Calculated properties

1. Mg2Au4CuSn (#166): HSE12s electronic DOS in a window of about ±0.4 eV centered on the Fermi energy 0.239 states/eV per atom
2. NiTe (R3m), sheet, 1 layer: r2SCAN+D3(BJ) energy of cleavage 0.6 J/m2
3. NbNiGe (I4/mmm), Ga substituting for Ge, 1 in 10: r2SCAN+SOC (remark: doubtful: it includes the strain energy of another functional's geometry) energy of substitution 0.3 eV
4. platinum silicide, (100) film, about 8 Å thick: LDA work function 5.2 eV
5. BaAg2AlSe4 (I222), (100) surface, 10.4 Å film: PBEsol (remark: doubtful: a label or description may not fit the structure that was computed) work function 5.5 eV
6. Ga2Te5 (C2/m): PET-OMAD-S+D3(BJ) (machine-learned potential) softest optical mode frequency at q = 0 (negative if unstable) 42.73 cm-1
7. Au2Pd3Sn2 (#12), (001) surface plane, 13.0 Å film: r2SCAN surface energy per unit area 0.9 J/m2
8. CaRhGe3 (I4mm): r2SCAN lattice parameter a 4.384 Å, cell length c 10.05 Å
9. TiTaWAl (F-43m), (110) surface, 9.0 Å film: r2SCAN nearest-neighbor distance averaged over all atoms 2.700 Å, film thickness measured between the outermost atomic centers 6.819 Å, closest atom–atom distance 2.618 Å
10. Zr5C3N2 (#12): LDA electronic DOS in a window of about ±0.4 eV centered on the Fermi energy 0.243 states/eV per atom
11. copper aluminum telluride, neutral Cu vacancy (VCu) in a sheet, 36-atom cell: r2SCAN+D3(BJ) (remark: doubtful) work function 4.9 eV
12. Sn3Ge4C (P3m1), (11-20) surface, 6.1 Å film: HSE06 theoretical energy gap 0.0 eV
13. In3NP2 (#119), Te-on-P substitution (TeP), 1 in 10: r2SCAN energy of substitution 0.6 eV
14. dimanganese boride (#140), Co-on-Mn substitution (CoMn), 1 in 16: PBEsol lattice parameter a 5.011 Å, cell length c 4.063 Å, average nearest-neighbor distance at the 15-coordinate dopant site 2.445 Å, relative variation of the volume per atom 0.032 %
15. Ta4ReWMn2 (#25): HSE06 longitudinal sound velocity v_l (polycrystalline) 5.245 km s⁻¹, transverse acoustic velocity v_T in polycrystalline form 2.905 km s⁻¹, θ_D from the mean sound velocity 387.5 K
16. A15 Nb3In, Au-on-In substitution (AuIn), 12.5% Au: r2SCAN+SOC electronic DOS in a window of about ±0.4 eV centered on the Fermi energy 1.196 states/eV per atom